| Crystal | Space group | Case | Theory | Remark | Result |
|---|---|---|---|---|---|
| Ga₃B₅N₆Sb₂ | No. 6 | - | GGA-PBEsol | doubtful: the cells may differ in a second way, such as a distortion that only some of them made, so their differences needn't come from the stated change | a-axis lattice constant 5.041 Å; lattice parameter b 6.089 Å; c 6.831 Å; ρ_calc 4.679 g/cm3; average nearest-neighbor distance 1.603 Å; d_min(B–first shell) 1.391 Å |
| WNb₂TaTe₈ | No. 44 | - | rVV10 | - | a-axis lattice constant 3.717 Å; lattice parameter b 27.61 Å; c 6.425 Å; ρ_calc 7.917 g/cm3; average nearest-neighbor distance 2.809 Å |
| NbOF₂ | No. 123 | - | r²SCAN | - | a-axis lattice constant 4.081 Å; c 3.844 Å; ρ_calc 3.810 g/cm3; average nearest-neighbor distance 1.981 Å |
| Sr6In2O | Fm-3m | -0.5% uniaxial strain along [111] | r²SCAN | - | a-axis lattice constant 10.67 Å; ρ_calc 4.222 g/cm3; average nearest-neighbor distance 2.837 Å; d_min(Sr–first shell) 2.572 Å; maximum first-shell Sr–neighbour separation r_max 2.572 Å; mean transverse normal strain 0.095 % |
| CsSbN2 | Fd-3m | at 1 GPa | HSE | - | a-axis lattice constant 8.839 Å; ρ_calc 5.439 g/cm3; average nearest-neighbor distance 2.351 Å; d_min(N–first shell) 1.914 Å; maximum first-shell N–neighbour separation r_max 1.914 Å; relative volume variation -0.972 % |
| WNbS₂Se₂ | No. 164 | - | r²SCAN+D3(BJ) | - | a-axis lattice constant 3.311 Å; c 25.17 Å; ρ_calc 6.934 g/cm3; average nearest-neighbor distance 2.479 Å |
| NbFeSr₂O₆ | No. 12 | uniaxially strained by -1.2% along [010] | HSE | not the ground state | a-axis lattice constant 9.724 Å; lattice parameter b 5.531 Å; c 5.637 Å; ρ_calc 5.645 g/cm3; average nearest-neighbor distance 2.089 Å; d_min(Fe–first shell) 2.002 Å |
| TaZr₃C₂N₂ | No. 166 | - | r²SCAN | - | a-axis lattice constant 3.242 Å; c 31.79 Å; ρ_calc 8.722 g/cm3; average nearest-neighbor distance 2.278 Å |